Simulation summary

When substitutional Sn on the As site in alpha-As2Se3 (Wyckoff position 4e, coordinated by 3 Se at 2.42 Å on average) is calculated with r2SCAN+rVV10, the Sn–Se nearest-neighbour bond length for charge +1 is 2.53 angstrom, the displacement of Sn from the lattice site in charge state +1 is 0.38 angstrom, the Sn–Se nearest-neighbour bond length for charge 0 is 2.62 angstrom, the displacement of Sn from the lattice site in charge state 0 is 0.11 angstrom, the Sn–Se nearest-neighbour bond length for charge -1 is 2.69 angstrom and the displacement of Sn from the lattice site in charge state -1 is 0.34 angstrom.